crystal, case, method, remark, log₁₀ of the second-order rate constant (cm³ molecule⁻¹ s⁻¹) in the infinite-pressure limit at 100 °C, log₁₀ of the second-order rate constant (cm³ molecule⁻¹ s⁻¹) in the infinite-pressure limit at 200 °C, log₁₀ of the second-order rate constant (cm³ molecule⁻¹ s⁻¹) in the infinite-pressure limit at 300 °C, log₁₀ of the second-order rate constant (cm³ molecule⁻¹ s⁻¹) in the infinite-pressure limit at 400 °C
protolytic elimination of HF from Mo(OH)3F3 + H2O to form Mo(OH)4F2 in the gas phase, -, transition-state theory with Eckart tunneling on r2SCAN-D4//ωB97X-D3(BJ), the same calculation in ωB97M-V missed its lab check on rates, -19.5, -18.4, -17.6, -17.1
gas-phase reaction Ru(EtCp)(dmpd) + Si(NH2)4 → Ru(dmpd)(NH2) + Si(NH2)3(cyclo[C(CH2CH3)CHCHCHCH]), "second reactant: a molecular model of an amino group; surface modeled: silicon nitride; dmpd: 2,4-dimethylpentadienyl", transition-state theory with Eckart tunneling on PBE0-D3(BJ)//ωB97X-D3(BJ), "not checked against measurements; another of the model's groups binds in the highest saddle, which may lie too low; a lower saddle may exist", -48.4, -41.1, -36.8, -33.8
gas-phase protolysis Ru(C2H5)Cp(CO)2 + HBr → RuCpBr(CO)2 + C2H6, -, transition-state theory with Eckart tunneling on PW6B95-D3(BJ)//ωB97X-D3(BJ), the same calculation in ωB97M-V missed its lab check on rates, -22.6, -20.8, -19.6, -18.7
the gas-phase ligand exchange NiCl2 + GeH4 → NiHCl + GeH3Cl, -, transition-state theory with Eckart tunneling on CCSD(T)//ωB97X-D3(BJ), "not checked against measurements; its basis overbinds saddles with such heavy atoms, so the barrier is probably too low", -21.9, -19.8, -18.3, -17.3
gas-phase formation of SiH2ClN(CH3)2 and TiHCl3 from SiH3N(CH3)2 and TiCl4 via ligand exchange, -, transition-state theory with Eckart tunneling on r2SCAN-D4//ωB97X-D3(BJ), not checked against measurements, -23.8, -22.2, -21.1, -20.3
gas-phase reaction Hf(CH3O)(MeCp)2(CH3) + SiH(NH2)3 → HfH(CH3O)(MeCp)(CH3) + Si(NH2)3(cyclo[C(CH3)CHCHCHCH]), second reactant: a molecular model of a hydride on nitride; surface modeled: silicon nitride, transition-state theory with Eckart tunneling on PW6B95-D3(BJ)//ωB97X-D3(BJ), "not checked against measurements; another of the model's groups binds in the highest saddle, which may lie too low", -38.4, -33.9, -30.9, -28.8
the gas-phase silylation ScBr3 + Si2Cl6 → Sc(SiCl3)Br2 + SiBrCl3, -, transition-state theory with Eckart tunneling on PW6B95-D3(BJ)//ωB97X-D3(BJ), not checked against measurements, -23.5, -21.9, -20.8, -20.0
the gas-phase reaction Al(CH3CH(CH3)O)(CH3)2 + Si(OH)3(Si(OH)3) → Al(CH3CH(CH3)O)(Si(OH)3)(CH3) + Si(OH)3(CH3), "second reactant: a molecular model of an oxygen vacancy, which is an Si-Si bond; surface modeled: silica", transition-state theory with Eckart tunneling on r2SCAN-D4//ωB97X-D3(BJ), "not checked against measurements; the pair has a much lower bound form, so the molecule may stay on the site instead; another of the model's groups binds in the highest saddle, which may lie too low; a lower saddle may exist; overstated, as the saddle lies below the reactants", -19.7, -19.5, -19.4, -19.3
"Ta(CH3)3Cl2 + SiH3N(CH3)2 → Ta(N(CH3)2)(CH3)2Cl2 + SiH3CH3 (ligand exchange, gas phase)", -, transition-state theory with Eckart tunneling on PBE0-D3(BJ)//ωB97X-D3(BJ), not checked against measurements, -29.2, -26.7, -25.0, -23.8
the gas-phase protolysis In(CH3)3 + CH3C(O)OH → In(CH3C(O)O)(CH3)2 + CH4, -, transition-state theory with Eckart tunneling on CCSD(T)//ωB97X-D3(BJ), "the same calculation in ωB97M-V missed its lab check on rates; overstated, as the saddle lies below the reactants; its basis overbinds saddles with such heavy atoms, so the barrier is probably too low", -11.2, -12.0, -12.5, -12.8
gas-phase reaction MoOF4 + (CH3)3CNH2 → MoO((CH3)3CNH)F3 + HF, -, transition-state theory with Eckart tunneling on PBE0-D3(BJ)//ωB97X-D3(BJ), the same calculation in ωB97M-V missed its lab check on rates, -18.1, -17.4, -17.0, -16.7
gas-phase formation of Ga(CH3)2Cl and Si(CH3)4 from Ga(CH3)3 and SiCl(CH3)3 via ligand exchange, -, transition-state theory with Eckart tunneling on PW6B95-D3(BJ)//ωB97X-D3(BJ), not checked against measurements, -32.9, -29.2, -26.8, -25.0